{"compound": "SnTiGe2Te2", "space_group": "P4mm, #99", "system": "+1.2% uniaxial deformation along [001]", "method": "PBEsol+DMFT", "computed band gap [eV]": 0.0}
{"compound": "SrMgPdGe2", "space_group": "F222", "method": "HISS", "computed band gap [eV]": 0.0}
{"compound": "chalcopyrite ZnGeAs2", "method": "PBE0", "computed band gap [eV]": 1.6, "experiment": "band gap 1.15 eV (chalcopyrite, 300 K)"}
{"compound": "FeRh3Al2", "space_group": "P4/mmm, #123", "system": "+3% uniaxial deformation along [100]", "method": "HISS", "computed band gap [eV]": 0.0}
{"compound": "InAl4P3As2", "space_group": "Imm2, #44", "system": "-1.2% (001) biaxial strain", "method": "DD-r²SCANH", "computed band gap [eV]": 2.4}
{"compound": "tetragonal BaPbO3", "system": "-2% (100) biaxial strain", "method": "HSE06", "computed band gap [eV]": 0.4}
{"compound": "Cd2TeS", "space_group": "P-4m2, #115", "method": "GLLB-SC", "computed band gap [eV]": 1.3}
{"compound": "Zr4In", "space_group": "I4/m, #87", "method": "HSE06", "computed band gap [eV]": 0.0}
{"compound": "CaIrCu", "space_group": "Imma, #74", "method": "LAK", "computed band gap [eV]": 0.0}
{"compound": "InSbGeSe4", "space_group": "R3m, #160", "method": "HSE06", "computed band gap [eV]": 0.9}
{"compound": "MoTaV2Ge2", "space_group": "P4mm, #99", "method": "HSE06", "computed band gap [eV]": 0.0}
{"compound": "Hg2I4BrCl", "space_group": "P1, #1", "method": "HSEsol", "computed band gap [eV]": 2.8}
{"compound": "Mg5ZnTe6", "space_group": "P-31m, #162", "method": "LDA", "computed band gap [eV]": 0.0}
{"compound": "AgAlSiSe4", "space_group": "I-4, #82", "system": "-1% uniaxial deformation along [001]", "method": "PBEsol", "computed band gap [eV]": 1.8}
{"compound": "GeBi2Te4", "space_group": "R3m, #160", "method": "r²SCAN+rVV10", "computed band gap [eV]": 0.5, "experiment": "GeBi2Te4 (trigonal, R-3m): band gap 0.19 eV"}
{"compound": "Cd2MgS3", "space_group": "P6_3mc, #186", "method": "WC", "computed band gap [eV]": 1.5}
{"compound": "PbGe3O8", "space_group": "Cmmm", "method": "HLE17", "computed band gap [eV]": 0.6}
{"compound": "W2AlGaS8", "space_group": "Cm, #8", "method": "HSE06", "computed band gap [eV]": 0.5}
{"compound": "Mg6SeS5", "space_group": "P-62m, #189", "method": "r2SCAN", "computed band gap [eV]": 3.9}
{"compound": "SrCaBi4O8", "space_group": "Cm", "system": "+2.4% biaxial strain in the (100) plane", "method": "r²SCAN+D3(BJ)", "computed band gap [eV]": 3.0}
{"compound": "Nb2Al3", "space_group": "Fdd2, #43", "method": "PBEsol+DMFT", "computed band gap [eV]": 0.0}
{"compound": "Na2MnSnI6", "space_group": "R3", "method": "HISS", "computed band gap [eV]": 2.9}
{"compound": "Sc6TeO12", "space_group": "R-3, #148", "method": "HSE06", "computed band gap [eV]": 5.4}
{"compound": "Ti2IrB2", "space_group": "P4/mbm, #127", "method": "HSE06", "computed band gap [eV]": 0.0}